Computed values

According to DFT-r2SCAN, In2OSc4 (space group I4/mmm) has a G of 44 GPa and an elastic modulus (E) of 111 GPa.
According to r2SCAN+rVV10, from the optical spectrum, AsMnNi6 (space group Fm-3m) has an intraband plasma frequency of 3.80 eV.
At the the Boltzmann equation for a metal (on r2SCAN's electron-phonon coupling, with PBEsol's spin-orbit correction) level, AlHgSr (space group Pnma) (spin-orbit: if heavy) shows a phonon-limited electrical resistivity at 300 K of 67.13 micro-ohm cm, a ρph(300 K) along the best-conducting direction (r2SCAN, SOC-corrected where applicable) of 43.20 micro-ohm cm, a ratio of worst-direction to best-direction resistivity in r2SCAN, after any SOC correction of 2.93, an electronic mean free path ℓ at T = 300 K of 4.0 nm, an electron transport relaxation time τtr at 300 K (Drude model, r2SCAN, incl. any SOC correction) of 7.6 fs and a ρ(300 K) for 8 nm × 8 nm wire (r2SCAN, SOC-corrected where applicable) of 56.1 micro-ohm cm.
According to DFT-r2SCAN, PdPtTe3 (space group R-3m) has a ρλ product of 22.3 10⁻¹⁶ Ω m², a best-axis ρλ product of 17.8 10⁻¹⁶ Ω m², a ρ0λ along the worst transport axis of 44.8 10⁻¹⁶ Ω m² and a net transport spin polarization along the majority-spin direction of 0.00 %.
At the DFT-r2SCAN level, Si3As4 (space group P-43m) shows a mean atomic volume of 21.7 Å³/atom.
According to MPB, on r2SCAN with the gap of HSE06, Ca2LaTaO6 (space group Pc) has a shortest wavelength with anomalous dispersion in a waveguide of 583 nm.
At the DFT-r2SCAN level, Co3Se8 (space group R-3) shows a compression modulus of 81 GPa.
At the r2SCAN+DMFT at 600 K with a fixed double counting level, Mn2Rh (space group Cmcm) shows a DMFT-calculated visible light transmission (VLT) through a 10 nm metal layer of 15 %, a PM-phase bandgap Eg in the DMFT calculation of optical spectra of 0.0 eV, a DMFT optical spectral weight below 0.5 eV relative to band theory of 41 %, an α_DMFT(λ = 5000 nm) of 28.2 per μm, a R(5000 nm) from DMFT of 84 % and a solar absorptance αs of a planar surface (DMFT) of 31.1 %.
At the full matrix elements in PBEsol, on HSE06's bands level, Ga2MgN4Sn (space group Pmn2_1) (carriers: electrons) shows a μn computed using full matrix elements of 1300 cm² V⁻¹ s⁻¹.
At the r2SCAN+rVV10 level, ordered ZnSe0.8S0.2(100) surface (space group Imm2) shows a γ_surf of 0.57 J/m².
According to DFT-r2SCAN, AgInSSe (space group I2_12_12_1) has a density ρ of 5.28 g/cm³, an energy relative to competing phases of 2 meV per atom and a cohesive energy Ec of 3.24 eV atom⁻¹.
According to DFT-HSE06, CuOSeTb (space group P4/nmm) (remark: 4f levels left out) has a calculated band gap of 2.42 eV.
At the DFT-r2SCAN level, In2Rh6Si (space group Fm-3m) shows a magnetization M of 0.00 μ_B/atom.
According to r2SCAN's bands fitted to HSE06's (with spin-orbit coupling), ordered CuAlSe0.5S1.5 (space group C2) (temperature: 900, bands: hse06, doping: 19) has a band gap (+) or band overlap (−) of the band structure used, in HSE06 with SOC of 2.86 eV.
At the r2SCANh level, Bi14MoO24 (space group P1) shows an optical dielectric constant of 4.86, a lowest optical phonon frequency ω_opt(Γ) of 23 cm⁻¹ and a highest optical phonon frequency for q → 0 including the nonanalytic term of 921 cm⁻¹.
According to r2SCANh, of the electrons alone, at long wavelengths, O5Sc2Ti (space group Cmc2_1) has a linear birefringence of 0.036 and an optical index n of 2.037.
At the DFT-r2SCAN level, GePd2Y (space group Pnma) shows a compression modulus of 127 GPa.
At the r2SCAN+rVV10 level, CsCdI3 (space group P63/mmc) shows a magnetization M of 0.00 μ_B/atom.
According to DFT-r2SCAN, HfLiS2 (space group R3m) has an rms electron velocity at the Fermi level of 6.28 10⁵ m/s, an unscreened plasma frequency along a of 5.18 eV, a plasma frequency ωp along b of 5.18 eV and a c-axis plasma energy ħω_p of 1.12 eV.
According to perturbation theory (r2SCAN), Ag3As2K2Rb (space group R-3m) has a high-frequency dielectric constant ε∞ used in the AMSET calculation of 7.3.
According to DFT-r2SCAN, Li2HgSiO4 (space group I-42m) has a static k value of 11.7.
According to r2SCAN+rVV10, LuWN2 (space group P-1) has a compression modulus of 277 GPa.
At the Boltzmann equation in r2SCAN+rVV10 level, Ag2GeTe4Zn (space group I-4) shows a wave-like tunneling fraction of the lattice thermal conductivity at 300 K from the Boltzmann transport equation with r2SCAN of 7.48 %, a ratio of κL in the most conductive direction to that in the least conductive at 300 K (Boltzmann transport, r²SCAN) of 1.07, a worst-direction phonon thermal conductivity kph at 300 K (Boltzmann transport, r2SCAN) of 1.16 W m⁻¹ K⁻¹, an average relative linewidth ⟨Γ/ω⟩ at 300 K from the r2SCAN phonon Boltzmann equation of 3.99 % and a r²SCAN+rVV10 κl,avg at T = 300 K of 1.2 W m⁻¹ K⁻¹.
At the DFT-r2SCAN level, zircon-type O4VY shows a density ρ of 4.24 g/cm³, an energy relative to competing phases of -200 meV per atom and a cohesive energy Ec of 6.65 eV atom⁻¹. Measurements on O4VY (I41/amd) find a density of 4.22 g/cm³ (298 K).
According to perturbation theory (r2SCAN), OSb3Sr3Ta (space group Pnma) has a high-frequency dielectric constant ε∞ used in the AMSET calculation of 8.0.
According to DFT-r2SCAN, As6O6S2 (space group P-1) has a magnetization M of 0.00 μ_B/atom.
According to Boltzmann equation in r2SCAN, Cu2ZnSiTeSe3 (space group Cm) has a wave-like tunneling fraction of the lattice thermal conductivity at 300 K from the Boltzmann transport equation with r2SCAN of 2.03 %, a ratio of κL in the most conductive direction to that in the least conductive at 300 K (Boltzmann transport, r²SCAN) of 1.14, a worst-direction phonon thermal conductivity kph at 300 K (Boltzmann transport, r2SCAN) of 5.02 W m⁻¹ K⁻¹, an average relative linewidth ⟨Γ/ω⟩ at 300 K from the r2SCAN phonon Boltzmann equation of 2.07 %, an average lattice thermal conductivity at 300 K from the Boltzmann transport equation with r2SCAN of 5.31 W m⁻¹ K⁻¹ and an isotropically averaged lattice contribution to the thermal conductivity for a crystallite size of 20 nm at 300 K (DFT, r2SCAN) of 1.32 W m⁻¹ K⁻¹.
At the DFT-r2SCAN level, Cd2SnGeP4 (space group I-4) shows a maximum directional lattice thermal conductivity at 300 K from the Boltzmann transport equation with r2SCAN of 13.96 W m⁻¹ K⁻¹.
According to DFT-r2SCAN, BRh6Sc2 (space group Fm-3m) has a mean atomic volume of 14.0 Å³/atom.
At the r2SCAN, harmonic level, CuLuS3Sr (space group Cmcm) shows a frequency of the lowest-lying optic mode at the Brillouin-zone centre (r²SCAN, imaginary taken as negative) of 55 cm⁻¹, an ω_max(Γ) (r2SCAN, no LO-TO splitting) of 308 cm⁻¹, a lowest wavenumber of the cell-doubling phonons calculated with r2SCAN (negative if imaginary) of -12 cm⁻¹, a frequency of the leading phonon instability in r²SCAN (negative, 0 if no mode is unstable) of -12 cm⁻¹ and a maximum phonon frequency (r2SCAN) of 308 cm⁻¹.
At the DFT-r2SCAN level, PuIn3 (space group Pm-3m) shows a highest magnetic moment on any atom of 5.30 μB, a saturation magnetization of 0.00 T, a magnitude of the spin polarisation P at the Fermi energy of 0.00 % and an energy by which FM order is favored over the best competing order of -97 meV per magnetic atom.
According to r2SCAN+rVV10, ordered AlSb0.75As0.25 (space group P-43m) has a mean atomic volume of 27.5 Å³/atom.